Calculated properties

compound; symmetry; system; theory; remark; result; measured
GaNiFeMn; No. 216; (110) face, film thickness 6.0 Å; DFT-PBEsol; doubtful; magnetic moment 0.92 μB per atom; -
anticotunnite Li₂O; -; Cd_Li defect (3-fold site), 1 of 32 replaced; r²SCAN+rVV10; -; "computed width of the largest electronic gap close to EF 3.198 eV; computed energy separation between the highest filled and lowest empty states 0.431 eV"; undoped Li2O (Fm-3m): band gap = 8.0 eV (single crystal)
kesterite SnZnCu₂Se₄; No. 82; I_Se defect, 1 of 20 replaced; WC; doubtful; "net spin magnetisation per cell 0.217 μB; largest single-site spin moment (m_max) 0.034 μB"; -
NbTa₃C; No. 12; (110) face, film thickness 6.3 Å; DFT-HSE06; doubtful: it includes the strain energy of another functional's geometry; surface energy 3.37 J/m²; -
BaAu3Ga2; P6/mmm; In substituting for Au, 1 in 18; PET-OMAD-S (machine-learned potential); -; ΔE_sub 0.33 eV; -
CrPS₃Te; No. 12; 2D slab, number of layers: 2; DFT (LDA); -; magnetic moment 0.50 μB per atom; -
Sc2PdGa3; P63/mmc; (10-10) surface, 13.7 Å film; SOGGA; -; WF 3.49 eV; -
Al₄Ir₃Ru₃Ti₂; No. 44; -; BEEF-vdW; -; DOS within ~0.4 eV of EF 0.280 states/eV per atom; -